formula & system & functional & remark & d$_{min}$(N–C) [Å] & longest N–C bond [Å] & bond length d(N-Hf) [Å] & N–Hf(surf) bond length [Å] & height z (z = 0 at the top heavy atom of the adsorbate-free surface) [Å] \\
\hline
hydroxyl-terminated monoclinic HfO$_2$ ($\bar{1}$11) (terminal OH: 2.3 nm⁻², bridging OH: 2.3 nm⁻², H$_2$O: 2.3 nm⁻²) & N atom (in C12H33HfN4; bonded to 2 C and Hf, and to Hf of the surface) of reacted Hf(NEtMe)4 (turned into C12H33HfN4 (with H from the slab, on Hf and O)), coverage = 0.76/nm2 & r2SCAN+rVV10 & other products may be lower & 1.48 & 1.49 & 2.30 & 2.53 & 0.6 \\